Simulation summary

1. CaCrO4 in I41/amd, tetragonal, at 2.5 GPa: PBEsol second-order elastic constant C33 206.3 GPa, second-order elastic constant C44 33.57 GPa, ν_VRH 0.355, longitudinal sound velocity vl (polycrystalline) 6.327 km s⁻¹, polycrystalline transverse sound velocity 2.997 km s⁻¹, θD from elastic constants 425.4 K
2. TiTaW2Mo4 in P4/mmm: PBEsol second-order elastic constant C33 448.0 GPa, second-order elastic constant C44 92.48 GPa, ν_VRH 0.316, longitudinal sound velocity vl (polycrystalline) 5.587 km s⁻¹, polycrystalline transverse sound velocity 2.896 km s⁻¹, θD from elastic constants 386.2 K
3. Nb2CoAl8 in P4/mmm, tetragonal: PBEsol second-order elastic constant C33 231.4 GPa, second-order elastic constant C44 85.51 GPa, ν_VRH 0.256, longitudinal sound velocity vl (polycrystalline) 7.158 km s⁻¹, polycrystalline transverse sound velocity 4.099 km s⁻¹, θD from elastic constants 546.4 K
4. NbRh3Ge2 in P4/mmm, tetragonal: PBEsol second-order elastic constant C33 257.7 GPa, second-order elastic constant C44 77.71 GPa, ν_VRH 0.406, longitudinal sound velocity vl (polycrystalline) 5.145 km s⁻¹, polycrystalline transverse sound velocity 2.050 km s⁻¹, θD from elastic constants 284.8 K
5. Zr2Ge in I4/mcm, tetragonal: HSE06 second-order elastic constant C33 257.0 GPa, second-order elastic constant C44 112.9 GPa, ν_VRH 0.200, longitudinal sound velocity vl (polycrystalline) 6.053 km s⁻¹, polycrystalline transverse sound velocity 3.705 km s⁻¹, θD from elastic constants 449.5 K
6. Ta2SiP3 in P-4m2, tetragonal: PBEsol second-order elastic constant C33 412.4 GPa, second-order elastic constant C44 91.23 GPa, isotropically averaged Drude plasma energy 3.553 eV, bare in-plane plasma frequency ωp,ab 4.031 eV, unscreened plasma frequency along c 2.314 eV, ⟨ρλ⟩ (orientational average) 21.68 10⁻¹⁶ Ω m²
7. SrAgO2 in P4/mmm: HSE06 second-order elastic constant C33 140.9 GPa, second-order elastic constant C44 24.68 GPa, ν_VRH 0.286, longitudinal sound velocity vl (polycrystalline) 5.173 km s⁻¹, polycrystalline transverse sound velocity 2.831 km s⁻¹, θD from elastic constants 382.2 K
8. MgScGa2 in P4/mmm: PBEsol second-order elastic constant C33 144.9 GPa, second-order elastic constant C44 63.18 GPa, isotropically averaged Drude plasma energy 5.366 eV, bare in-plane plasma frequency ωp,ab 5.296 eV, unscreened plasma frequency along c 5.502 eV, ⟨ρλ⟩ (orientational average) 14.41 10⁻¹⁶ Ω m²